r²SCAN+rVV10 gives NiAs-type scandium monotelluride an elongation of the equilibrium shape of 1.15, a flatness of the equilibrium shape of 1, a share of the equilibrium shape on its main form of face of 44 %, a mean surface energy of the equilibrium shape of 0.86 J/m², a formation energy of a 5 nm particle of -1.188 eV per atom and a sphericity of the equilibrium shape of 0.94. DFT-r2SCAN predicts that strontium diazenide in I4/mmm has an elongation of the equilibrium shape of 1.36, a flatness of the equilibrium shape of 1, a share of the equilibrium shape on its main form of face of 73 %, a mean surface energy of the equilibrium shape of 0.50 J/m² and a formation energy of a 5 nm particle of -0.582 eV per atom.